ordered Al0.25Ga0.75P [Amm2] / PBEsol+D3(BJ) / volume 21.2 A^3/atom
AuAlTe2 [I-42d] / SevenNet-l3i5 (machine-learned potential) (remark: without LO-TO splitting) / highest-frequency Γ mode without LO–TO splitting 283 cm⁻¹
ordered PdAl0.75Ga0.25 [Im-3m] / r2SCAN+rVV10 / E_f -0.81 eV atom⁻¹
PNO [P32] / SevenNet-l3i5 (machine-learned potential) / volume 11.6 A^3/atom
Ti3NbC3N [Amm2] / SevenNet-l3i5 (machine-learned potential) / bulk modulus 263 GPa
YAlTe2 [Pm] / GGA-PBEsol / bulk modulus 61 GPa
diyttrium carbide electride [R-3m], (0001) plane strained biaxially by +0.8% / BEEF-vdW (remark: without LO-TO splitting) / highest-frequency Γ mode without LO–TO splitting 370 cm⁻¹
BAl4As5 [I-4] / r²SCAN / crystal density 3.938 g cm⁻³ / avg. NN distance r_NN 2.278 Å / lattice parameter a 8.683 Å / lattice parameter c 5.519 Å / average B-site bond length (4 nearest neighbors) 2.123 Å